compound & system & theory & remark & result \\
\hline
Mg at the Σ3 (112)[1-10] symmetric tilt grain boundary in fcc Rh & one solute atom per 0.71 nm² & DFT-r2SCAN & only its sign was checked against measurements & change in ideal work of separation per segregant atom, Rice-Wang thermodynamic model, segregant remaining at its as-fractured site (negative if embrittling) -0.23 eV; change in the Griffith work of interfacial separation due to the solute (solute left at the site where cleavage finds it) -0.05 J m-2 \\
HNMe2 adsorbed on amorphous InGaZnO4 with 6.9 OH per nm² & molecularly adsorbed at 0.86 per nm² & r2SCAN+rVV10 & not checked against measurements; one small patch, and a learned potential made the glass; the surface is metastable, as it has a lower form & E$_{ad}$ (negative values indicate attraction to the surface) -1.27 eV \\